Calculated properties

crystal, symmetry, case, functional, remark, "dissociative adsorption barrier of gas-phase N2 (MLIP, on MLIP-relaxed structures) [eV]", machine-learned force field (MLFF) energy of side-by-side N2 dissociation products at MLFF-optimized geometries [eV]
LaRhPb, P-62m, (11-21) surface, "PET-MAD, on structures that it relaxed and DFT didn't", "on the LaRh side of (11−21), nearest to Rh", 1.21, -0.78